With HSE06, we obtain for Au4ZrS4 (No. 121) a power reflection coefficient at 589 nm of 28.02 %, a n at 589 nm of 3.195, an optical extinction coefficient at a wavelength of 589 nm of 0.394, a n at 193 nm of 2.111 and an optical extinction coefficient at a wavelength of 193 nm of 1.055.
Calculations on TaP (No. 63) ((001) biaxial strain, ε = -2%) with r2SCAN yield a power reflection coefficient at 589 nm of 51.31 %, a n at 589 nm of 3.424, an optical extinction coefficient at a wavelength of 589 nm of 2.925, a n at 193 nm of 2.348 and an optical extinction coefficient at a wavelength of 193 nm of 2.521.
With TASK, we obtain for 3R graphite (C) a power reflection coefficient at 589 nm of 26.15 %, a n at 589 nm of 2.430, an optical extinction coefficient at a wavelength of 589 nm of 1.181, a n at 193 nm of 0.814 and an optical extinction coefficient at a wavelength of 193 nm of 0.901. Experimentally, C (diamond, Fd-3m) has a refractive index of 2.4 (visible).
With PBEsol, we obtain for Sr2FeZnO6 (No. 225) (P = 9 GPa) a power reflection coefficient at 589 nm of 36.52 %, a n at 589 nm of 3.195, an optical extinction coefficient at a wavelength of 589 nm of 1.592, a n at 193 nm of 1.576 and an optical extinction coefficient at a wavelength of 193 nm of 0.266.
Calculations on GaAl2B2Sb5 (No. 160) with PBEsol yield a power reflection coefficient at 589 nm of 41.98 %, a n at 589 nm of 4.465, an optical extinction coefficient at a wavelength of 589 nm of 0.960, a n at 193 nm of 0.855 and an optical extinction coefficient at a wavelength of 193 nm of 2.450.
With HSE06+BSE, we obtain for BeMg3TeS3 (No. 38) a power reflection coefficient at 589 nm of 17.20 % and a n at 589 nm of 2.417.
With HSE06+BSE, we obtain for Rb2KNb3O9 (P3m1) (at 12 GPa) a power reflection coefficient at 589 nm of 17.16 % and a n at 589 nm of 2.414.
Calculations on Nb5Mo3 (No. 123) (P = 10 GPa) with PBEsol yield a power reflection coefficient at 589 nm of 59.09 %, a n at 589 nm of 3.263, an optical extinction coefficient at a wavelength of 589 nm of 3.706, a n at 193 nm of 1.000 and an optical extinction coefficient at a wavelength of 193 nm of 2.924.
With G0W0+BSE, we obtain for LaBiAl2O6 (No. 164) a power reflection coefficient at 589 nm of 13.70 % and a n at 589 nm of 2.175.
With PBEsol, we obtain for Ti4FeAl5 (No. 123) a power reflection coefficient at 589 nm of 53.13 %, a n at 589 nm of 3.283, an optical extinction coefficient at a wavelength of 589 nm of 3.110, a n at 193 nm of 1.779 and an optical extinction coefficient at a wavelength of 193 nm of 2.674.
With LAK, we obtain for MgPd5Sn (No. 123) a power reflection coefficient at 589 nm of 57.45 %, a n at 589 nm of 2.616, an optical extinction coefficient at a wavelength of 589 nm of 3.394, a n at 193 nm of 1.055 and an optical extinction coefficient at a wavelength of 193 nm of 1.424.
Calculations on Sr2RuAlS6 (No. 225) with r2SCAN yield a power reflection coefficient at 589 nm of 26.38 %, a n at 589 nm of 2.583, an optical extinction coefficient at a wavelength of 589 nm of 1.093, a n at 193 nm of 1.920 and an optical extinction coefficient at a wavelength of 193 nm of 1.528.
With OFR2, we obtain for Ta2Zn (Fmmm) a power reflection coefficient at 589 nm of 52.91 %, a n at 589 nm of 3.024, an optical extinction coefficient at a wavelength of 589 nm of 3.081, a n at 193 nm of 1.501 and an optical extinction coefficient at a wavelength of 193 nm of 2.569.
With LAK, we obtain for TiW2Mn (No. 129) a power reflection coefficient at 589 nm of 54.24 %, a n at 589 nm of 4.088, an optical extinction coefficient at a wavelength of 589 nm of 3.138, a n at 193 nm of 1.299 and an optical extinction coefficient at a wavelength of 193 nm of 3.036.
With TPSS, we obtain for L12 PtNi3 a power reflection coefficient at 589 nm of 70.71 %, a n at 589 nm of 2.388, an optical extinction coefficient at a wavelength of 589 nm of 4.598, a n at 193 nm of 1.360 and an optical extinction coefficient at a wavelength of 193 nm of 1.796.
With r2SCAN, we obtain for TaRu (No. 123) ((100) biaxial strain, ε = +1%) a power reflection coefficient at 589 nm of 49.91 %, a n at 589 nm of 3.996, an optical extinction coefficient at a wavelength of 589 nm of 2.637 and a n at 193 nm of 1.411.
Calculations on Hf2Pd3Si4 (No. 164) with PBEsol yield a power reflection coefficient at 589 nm of 52.29 %, a n at 589 nm of 3.797, an optical extinction coefficient at a wavelength of 589 nm of 2.970, a n at 193 nm of 1.881 and an optical extinction coefficient at a wavelength of 193 nm of 2.198.
Calculations on Pt2NiAl3 (P-4m2) with TM yield a power reflection coefficient at 589 nm of 64.72 %, a n at 589 nm of 2.398, an optical extinction coefficient at a wavelength of 589 nm of 3.954, a n at 193 nm of 1.007 and an optical extinction coefficient at a wavelength of 193 nm of 1.783.
With BEEF-vdW, we obtain for FePd2Ni5 (No. 139) (P = 1.5 GPa) a power reflection coefficient at 589 nm of 71.74 %, a n at 589 nm of 1.886, an optical extinction coefficient at a wavelength of 589 nm of 4.285, a n at 193 nm of 0.900 and an optical extinction coefficient at a wavelength of 193 nm of 1.764.
Calculations on Ti2Co3Ni2Al3 (No. 99) (P = 2 GPa) with r2SCAN (remark: doubtful) yield a power reflection coefficient at 589 nm of 43.91 %, a n at 589 nm of 3.224, an optical extinction coefficient at a wavelength of 589 nm of 2.269, a n at 193 nm of 1.689 and an optical extinction coefficient at a wavelength of 193 nm of 2.229.
With PBEsol, we obtain for Ta2B (No. 140) ((001) biaxial strain, ε = +4.5%) a power reflection coefficient at 589 nm of 48.54 %, a n at 589 nm of 3.690, a n at 193 nm of 2.542 and an optical extinction coefficient at a wavelength of 193 nm of 2.212.
Calculations on Cs5AuO2S (P4/mmm) with r2SCAN yield a power reflection coefficient at 589 nm of 12.09 %, a n at 589 nm of 2.063, an optical extinction coefficient at a wavelength of 589 nm of 0.060, a n at 193 nm of 1.611 and an optical extinction coefficient at a wavelength of 193 nm of 0.916.
Calculations on HfTiRhAu3 (P4mm) with PBEsol yield a power reflection coefficient at 589 nm of 49.66 %, a n at 589 nm of 3.878, an optical extinction coefficient at a wavelength of 589 nm of 2.650 and an optical extinction coefficient at a wavelength of 193 nm of 2.291.
With PBEsol, we obtain for D022 NbAl3 a power reflection coefficient at 589 nm of 52.23 %, a n at 589 nm of 4.583, an optical extinction coefficient at a wavelength of 589 nm of 2.684, a n at 193 nm of 1.234 and an optical extinction coefficient at a wavelength of 193 nm of 3.201.